formula	symmetry	case	method	remark	calculated band gap [eV]	observed
Pt3Pd6TlCd2	C2/m	-	HSE06	-	0.00	-
CsRbAu<sub>2</sub>Cl<sub>2</sub>F<sub>4</sub>	Cm	-	HSEsol	-	2.60	-
quartz (SiO<sub>2</sub>)	P3<sub>1</sub>21	-	WC	-	5.77	band gap 9.0 eV (quartz, approximate)
KLi<sub>2</sub>PS<sub>4</sub>	I-42m	lattice fixed to that of KLi<sub>2</sub>AsS<sub>4</sub>	HSE06	-	3.66	-
MgZnSi<sub>2</sub>Sb<sub>3</sub>P	P1	+1.6% [001] uniaxial strain, lateral dimensions fixed	r2SCAN	-	0.89	-
YAuS<sub>2</sub> (yttrium gold sulfide)	R-3m	-	PBEsol	-	1.64	-
Sr<sub>3</sub>Zn<sub>3</sub>BiAs<sub>2</sub>H<sub>3</sub>	R3	external pressure of 2.5 GPa	r²SCAN+D3(BJ)-ATM	-	1.55	-
intermetallic MgHfZn<sub>6</sub>	P4/mmm	-	HSE06	-	0.00	-
Hf<sub>2</sub>Te<sub>5</sub>Se	Pm	-	HSE06+D3(BJ)	-	0.00	-
Ba2B2S5	P1	-	r2SCAN	-	3.01	-
PtMnSe4	P2/m	-	r²SCAN+rVV10	not the ground state	0.00	-
Mg<sub>5</sub>Sn<sub>3</sub>Se<sub>8</sub> (magnesium tin selenide)	R-3m	-	HSE06	-	0.83	-